Calculated properties

(111) surface of germanium with every outermost atom terminated by a single hydrogen atom, etch step (*Ge)GeBr3 → *GeBr + GeBr2(g) (GeBr2 leaving), 1.25 nm² cell by r²SCAN+rVV10 -> length of the new Ge-Br bond in the product 2.36 Å